| crystal | case | method | remark | result |
|---|---|---|---|---|
| amorphous ternary oxide containing gallium and zinc in a mole ratio of 5 to 1 | O atom (bonded to 3 Ga at 1.89 to 1.94 Å) (the lower in coupling of 2 such), defect-free, quenched sample 6 | DFT-r2SCAN | such values missed their lab check; a learned potential made the glass | C_Q (e²qQ/h) of ¹⁷O 4.50 MHz; EFG asymmetry parameter η 0.45 |
| amorphous form of In2O3 | O atom (bonded to 4 In at 2.07 to 2.21 Å), defect-free, quenched sample 6 | DFT-r2SCAN | such values missed their lab check; a learned potential made the glass | C_Q (e²qQ/h) of ¹⁷O 1.07 MHz; EFG asymmetry parameter η 0.45 |
| a-InGaZnO (In:Ga:Zn = 1:1:2) | O atom (bonded to 1 In, 1 Ga and 1 Zn; to 1 In, 1 Ga and 2 Zn without the defect; 1.73 Å from the defect) at an O vacancy (charge 0; the missing O was bonded to 1 In and 2 Zn; nearest metals Zn at 1.9 Å, Zn at 2.0 Å, Ga at 2.7 Å, In at 2.7 Å and Zn at 3.5 Å) | LAK on r²SCAN geometries | such values missed their lab check; a learned potential made the glass; the sign means little, as η is near 1 | C_Q (e²qQ/h) of ¹⁷O -3.01 MHz |
| a-InGaZnO (In:Ga:Zn = 3:1:1) | O atom (bonded to 3 In; 3.29 Å from the defect) at an O vacancy holding one H (charge +1; as H on metal; the missing O was bonded to 1 In and 2 Ga; nearest metals Ga at 1.9 Å, Ga at 2.2 Å, In at 2.8 Å, In at 3.4 Å and In at 3.5 Å) | LAK on r²SCAN geometries | such values missed their lab check; a learned potential made the glass | C_Q (e²qQ/h) of ¹⁷O 4.32 MHz |
| amorphous ternary oxide containing indium and gallium in a mole ratio of 2 to 1 | O atom (bonded to 4 In at 2.13 to 2.27 Å), defect-free, quenched sample 3 | DFT-r2SCAN | such values missed their lab check; a learned potential made the glass; the sign means little, as η is near 1 | C_Q (e²qQ/h) of ¹⁷O 2.80 MHz; EFG asymmetry parameter η 0.96 |
| amorphous In-Ga-Zn oxide (In:Ga:Zn = 10:1:1) | O atom (bonded to 3 In and 1 Ga; 3.08 Å from the defect) at an O vacancy with one H 2.5 Å away (charge -1; as H on metal; the missing O was bonded to 2 In and 1 Ga; the metals nearest to the vacant site are In at 1.4 Å, Ga at 1.6 Å, In at 2.2 Å, In at 3.2 Å and In at 3.5 Å) | HSE06 on r²SCAN geometries | such values missed their lab check; a learned potential made the glass; metals trap two of the electrons, and in HSE06 such forms are almost never as stable as charge +1 | C_Q (e²qQ/h) of ¹⁷O -3.83 MHz |
| amorphous ternary oxide containing gallium and zinc in a mole ratio of 1 to 5 | O atom (bonded to 1 Ga and 3 Zn at 1.86 to 2.30 Å), defect-free, quenched sample 7 | HSE06 on r²SCAN geometries | such values missed their lab check; a learned potential made the glass | C_Q (e²qQ/h) of ¹⁷O -3.13 MHz |
| a-InGaZnO (In:Ga:Zn = 5:1:3) | O atom (bonded to 3 In and 1 Zn at 2.01 to 2.18 Å), defect-free, quenched sample 5 | HSE06 on r²SCAN geometries | such values missed their lab check; a learned potential made the glass | C_Q (e²qQ/h) of ¹⁷O -1.86 MHz |
| amorphous Ga-Zn oxide (Ga:Zn = 2:1) | O atom (bonded to 2 Ga and 1 Zn; 3.02 Å from the defect) at interstitial H (charge -1; as a hydroxyl; nearest metals Zn at 2.3 Å, Ga at 2.4 Å, Ga at 2.5 Å, Zn at 2.6 Å and Ga at 3.3 Å) | DFT-r2SCAN | such values missed their lab check; a learned potential made the glass; it may ionize in a larger cell; metals trap two of the electrons | C_Q (e²qQ/h) of ¹⁷O 5.23 MHz; EFG asymmetry parameter η 0.30 |
| amorphous ternary oxide containing indium and gallium in a mole ratio of 1 to 5 | O atom (bonded to 4 Ga; to 3 Ga without the defect; 3.78 Å from the defect) at an O vacancy (charge +2; the missing O was bonded to 3 Ga; nearest metals Ga at 2.0 Å, Ga at 2.0 Å, Ga at 2.3 Å, Ga at 2.8 Å and Ga at 3.0 Å) | HSE06 on r²SCAN geometries | such values missed their lab check; a learned potential made the glass | C_Q (e²qQ/h) of ¹⁷O 4.38 MHz |
| amorphous ternary oxide containing gallium and zinc in a mole ratio of 1 to 1 | O atom (bonded to 1 Ga and 2 Zn; 3.11 Å from the defect) at an O vacancy with one H 4.0 Å away (charge -1; as H on metal; the missing O was bonded to 2 Ga and 2 Zn; the metals nearest to the vacant site are Ga at 1.3 Å, Zn at 1.8 Å, Zn at 2.1 Å, Zn at 3.2 Å and Zn at 3.4 Å) | LAK on r²SCAN geometries | such values missed their lab check; a learned potential made the glass; metals trap two of the electrons | C_Q (e²qQ/h) of ¹⁷O 4.41 MHz |
| amorphous ternary oxide containing indium and zinc in a mole ratio of 1 to 2 | O atom (bonded to 4 In; 2.88 Å from the defect) at interstitial H (charge +1; as a hydroxyl; nearest metals Zn at 2.4 Å, Zn at 2.5 Å, Zn at 2.5 Å, In at 2.6 Å and Zn at 2.6 Å) | LAK on r²SCAN geometries | such values missed their lab check; a learned potential made the glass | C_Q (e²qQ/h) of ¹⁷O 1.57 MHz |